First-principles data

[LDA on r²SCAN+rVV10 geometries] a shorted capacitor of wurtzite Al0.67Sc0.33N (0001) between W(110) electrodes, 8 cation planes thick, ordered alloy with zigzag chains of the rarer cation, bcc W strained to fit the film, abrupt single-domain model, polarized from bottom to top, with one N moved from the film's outermost layer into the electrode at the top interface, one per 83 Å², neutral cell (remark: not checked against measurements): energy to move that N into the electrode = 1.83 eV